Calculated properties

| formula | space group | system | method | remark | result |
|---|---|---|---|---|---|
| TaHfSi | Ima2, no. 46 | - | HSE06 hybrid DFT | - | calculated band gap Eg 0.00 eV |
| TaFeBa2O6 | Fm-3m, no. 225 | neutral iron-on-tantalum antisite defect (Fe_Ta), 40-atom supercell, referenced to the pure elements | DFT-LDA | not the ground state; doubtful: it includes the strain energy of another functional's geometry | formation enthalpy 7.22 eV |
| VZrSi2O7 | C2, no. 5 | neutral zirconium interstitial (Zr_i), 33-atom supercell, referenced to the pure elements | DFT (PBEsol) | - | formation enthalpy 2.85 eV |
| Ni2Nb | Fd-3m, no. 227 | gold on the nickel site (Au_Ni), 1 out of 16 | HSE06 hybrid DFT | - | electronic density of states near the Fermi level (within about 0.4 eV) 0.671 states/eV per atom; spin polarization P close to the Fermi level -1.01 %; net μ_spin per cell 15.7 μB; maximum atom-resolved spin moment 0.757 μB |